| Crystal | Case | Functional | Remark | Result |
|---|---|---|---|---|
| a-InGaZnO4 (cooling rate 3 K/ps) | Ga atom (bonded to 4 O; to 5 O without the defect; 3.81 Å from the defect) at an O vacancy holding one H (charge +1; as H on metal; the missing O was bonded to 2 In and 1 Ga; nearest metals Ga at 1.9 Å, In at 2.0 Å, In at 2.4 Å, Ga at 3.3 Å and Zn at 3.4 Å) | r²SCAN | such values missed their lab check; a learned potential made the glass | ⁷¹Ga NMR quadrupolar coupling parameter C_Q 18.7 MHz; ηQ 0.56 |
| Ga2O3 (amorphous) | Ga atom (bonded to 4 O; to 5 O without the defect; 3.69 Å from the defect) at an O vacancy (charge +2; the missing O was bonded to 3 Ga; nearest metals Ga at 2.4 Å, Ga at 2.4 Å, Ga at 3.0 Å, Ga at 3.2 Å and Ga at 3.5 Å) | HSE06 on r2SCAN geometries | such values missed their lab check; a learned potential made the glass; includes a lasting rearrangement of the glass | ⁷¹Ga NMR quadrupolar coupling parameter C_Q -21.5 MHz |